DFT results

At the DFT-PBEsol level, In3Al2BN6 [No. 157] (remark: doubtful) shows an average high-frequency dielectric constant of 7.532 and a static refractive index n(0) averaged over directions of 2.744.
According to SevenNet-l3i5 (machine-learned potential), the (11-20) surface plane of BaMgC2O6 [No. 166] (7.5 Å film) has a γ_surf of 0.7 J m-2.
According to DFT-r2SCAN, Sn2Pb6Se5Te2S [Pm] (remark: doubtful: it includes the strain energy of another functional's geometry) has a mixing enthalpy with respect to Pm Sn2Pb6Se5Te3 and Pm Sn2Pb6Se5S3 of 11.20 meV atom⁻¹.
At the DFT-PBE level, a neutral Ga-on-Sc antisite (6-fold site) in GaScO3 [Cm] (30-atom cell) shows a mean outward displacement of first-shell atoms from the defect site of -0.075 Å and a greatest distance moved by any host atom of 0.103 Å.
According to DFT-PBEsol, substitutional Ge on the As site in ordered ThAs0.25P0.75 [No. 229] (1 in 4) has a ΔE_sub of 1.4 eV.
At the DFT-PBEsol level, the (110) surface plane of cubic SrCl2 (17.1 Å film) shows an electron affinity (EA) of 1.5 eV.
At the DFT-r2SCAN level, the (001) surface plane of CdO [No. 136] (5.4 Å film) shows an ionization potential (IP) of 5.6 eV.
At the DFT-r2SCAN level, the (001) surface plane of ReSTe [No. 216] (5.1 Å film) shows an E_vac − E_F of 4.9 eV.